Simulation summary

crystal & symmetry & theory & remark & mixing energy relative to Cd8SSeTe6 and Hg8SSeTe6 in the Pmm2 structure [meV atom⁻¹] \\
\hline
Cd4Hg4SSeTe6 & No. 25 & AM05 & doubtful: it includes the strain energy of another functional's geometry & 3.730 \\